Simulation summary

With GGA-PBEsol, we obtain for TaNbRu2 (space group P4/mmm) a resistivity times mean free path, ρλ (mean over directions) of 7.594 10⁻¹⁶ Ω m², a resistivity times mean free path, ρλ (in the basal plane) of 7.774 10⁻¹⁶ Ω m², a resistivity times mean free path, ρλ (along c) of 7.259 10⁻¹⁶ Ω m², a Poisson's ratio (Hill average) of 0.345, a longitudinal speed of sound in a polycrystal of 5.412 km/s and a transverse speed of sound in a polycrystal of 2.635 km/s.
With GGA-PBEsol, we obtain for NbCu2Ir (space group P4/mmm) a resistivity times mean free path, ρλ (mean over directions) of 6.967 10⁻¹⁶ Ω m², a resistivity times mean free path, ρλ (in the basal plane) of 5.618 10⁻¹⁶ Ω m², a resistivity times mean free path, ρλ (along c) of 13.40 10⁻¹⁶ Ω m², a Poisson's ratio (Hill average) of 0.388, a longitudinal speed of sound in a polycrystal of 4.798 km/s and a transverse speed of sound in a polycrystal of 2.052 km/s.
With r²SCAN, we obtain for W2CSi (space group P-6m2) a resistivity times mean free path, ρλ (mean over directions) of 15.68 10⁻¹⁶ Ω m², a resistivity times mean free path, ρλ (in the basal plane) of 20.51 10⁻¹⁶ Ω m², a resistivity times mean free path, ρλ (along c) of 10.65 10⁻¹⁶ Ω m², a Poisson's ratio (Hill average) of 0.245, a longitudinal speed of sound in a polycrystal of 6.342 km/s and a transverse speed of sound in a polycrystal of 3.684 km/s.
With r²SCAN, we obtain for W2BSi (space group P-6m2) a resistivity times mean free path, ρλ (mean over directions) of 10.91 10⁻¹⁶ Ω m², a resistivity times mean free path, ρλ (in the basal plane) of 12.86 10⁻¹⁶ Ω m², a resistivity times mean free path, ρλ (along c) of 8.377 10⁻¹⁶ Ω m² and a Poisson's ratio (Hill average) of 0.359.
With GGA-PBEsol, we obtain for TaVW2 (space group P4/mmm) a resistivity times mean free path, ρλ (mean over directions) of 6.074 10⁻¹⁶ Ω m², a resistivity times mean free path, ρλ (in the basal plane) of 6.175 10⁻¹⁶ Ω m², a resistivity times mean free path, ρλ (along c) of 5.882 10⁻¹⁶ Ω m², a Poisson's ratio (Hill average) of 0.356, a longitudinal speed of sound in a polycrystal of 4.798 km/s and a transverse speed of sound in a polycrystal of 2.269 km/s.
With GGA-PBEsol, we obtain for MoSiC2 (space group P-4m2) a resistivity times mean free path, ρλ (mean over directions) of 7.952 10⁻¹⁶ Ω m², a resistivity times mean free path, ρλ (in the basal plane) of 7.469 10⁻¹⁶ Ω m², a resistivity times mean free path, ρλ (along c) of 9.132 10⁻¹⁶ Ω m², a Poisson's ratio (Hill average) of 0.380, a longitudinal speed of sound in a polycrystal of 7.413 km/s and a transverse speed of sound in a polycrystal of 3.260 km/s.
Calculations on TiTaAl2 (space group I4/mmm) with GGA-PBEsol yield a resistivity times mean free path, ρλ (mean over directions) of 10.39 10⁻¹⁶ Ω m², a resistivity times mean free path, ρλ (in the basal plane) of 10.54 10⁻¹⁶ Ω m², a resistivity times mean free path, ρλ (along c) of 10.12 10⁻¹⁶ Ω m² and a Poisson's ratio (Hill average) of 0.282.
As measured, In (I4/mmm) has a Poisson's ratio of 0.455 (A6 (tetragonal)), a longitudinal speed of sound of 2.56 km/s (polycrystal, 293 K) and a transverse speed of sound of 710 m/s (A6 (tetragonal)). With GGA-PBEsol, we obtain for body-centered tetragonal indium a resistivity times mean free path, ρλ (mean over directions) of 6.862 10⁻¹⁶ Ω m², a resistivity times mean free path, ρλ (in the basal plane) of 6.688 10⁻¹⁶ Ω m², a resistivity times mean free path, ρλ (along c) of 7.240 10⁻¹⁶ Ω m², a Poisson's ratio (Hill average) of 0.451, a longitudinal speed of sound in a polycrystal of 2.604 km/s and a transverse speed of sound in a polycrystal of 0.780 km/s.
Calculations on ZrNbC (space group R3m) with GGA-PBEsol yield a resistivity times mean free path, ρλ (mean over directions) of 10.98 10⁻¹⁶ Ω m², a resistivity times mean free path, ρλ (in the basal plane) of 12.38 10⁻¹⁶ Ω m², a resistivity times mean free path, ρλ (along c) of 8.967 10⁻¹⁶ Ω m², a Poisson's ratio (Hill average) of 0.386, a longitudinal speed of sound in a polycrystal of 5.634 km/s and a transverse speed of sound in a polycrystal of 2.425 km/s.
Calculations on HfMoSi (space group P3m1) with r²SCAN yield a resistivity times mean free path, ρλ (mean over directions) of 14.76 10⁻¹⁶ Ω m², a resistivity times mean free path, ρλ (in the basal plane) of 11.83 10⁻¹⁶ Ω m², a resistivity times mean free path, ρλ (along c) of 29.28 10⁻¹⁶ Ω m², a Poisson's ratio (Hill average) of 0.372, a longitudinal speed of sound in a polycrystal of 4.689 km/s and a transverse speed of sound in a polycrystal of 2.115 km/s.
With GGA-PBEsol, we obtain for WGeV (space group I4mm) a resistivity times mean free path, ρλ (mean over directions) of 7.883 10⁻¹⁶ Ω m², a resistivity times mean free path, ρλ (in the basal plane) of 9.820 10⁻¹⁶ Ω m², a resistivity times mean free path, ρλ (along c) of 5.653 10⁻¹⁶ Ω m², a Poisson's ratio (Hill average) of 0.325, a longitudinal speed of sound in a polycrystal of 5.346 km/s and a transverse speed of sound in a polycrystal of 2.724 km/s.
Calculations on Mo2RhPt (space group P4mm) with r²SCAN yield a resistivity times mean free path, ρλ (mean over directions) of 9.213 10⁻¹⁶ Ω m², a resistivity times mean free path, ρλ (in the basal plane) of 7.438 10⁻¹⁶ Ω m², a resistivity times mean free path, ρλ (along c) of 17.62 10⁻¹⁶ Ω m², a Poisson's ratio (Hill average) of 0.343, a longitudinal speed of sound in a polycrystal of 5.431 km/s and a transverse speed of sound in a polycrystal of 2.655 km/s.